First-principles data

| Compound | Space group | Method | Result |
|---|---|---|---|
| LiBeP | P63/mmc | r²SCAN | G 45 GPa; Young's modulus of elasticity 108 GPa |
| GaBiO2 | P-1 | r2SCAN+rVV10 | magnetic moment 0.00 μB per atom |
| Heusler SnZrCo2 | - | r²SCAN | G 88 GPa; Young's modulus of elasticity 222 GPa |
| Mn2Fe4O3(PO4)3 | C2/c | r2SCAN+U | calculated density 4.08 g cm⁻³; ΔE vs. competing phases 30 meV per atom |
| TlAuZr | F-43m | r²SCAN | formation enthalpy -0.36 eV/atom |
| MnMgN2 | I-42d | r²SCAN | formation enthalpy -0.60 eV/atom |
| GaZnFeGe | P21/c | r²SCAN | largest local moment 0.57 μB; μ_0M_s 0.00 T; FM stabilisation energy against the most favourable competing order -2 meV per magnetic atom |
| HfNi2O5 | P21/c | r2SCAN+U | formation enthalpy -1.91 eV/atom |
| Ru2ZrO5 | Pnma | r²SCAN | calculated E_gap 0.60 eV |
| Mn2V4C5 | R-3m | r²SCAN | formation enthalpy -0.41 eV/atom |
| Al2FeZnTe6 | P2 | r2SCAN+rVV10 | formation enthalpy -0.35 eV/atom |
| Sc2Zn2O5 | P63/mmc | r²SCAN | formation enthalpy -2.76 eV/atom |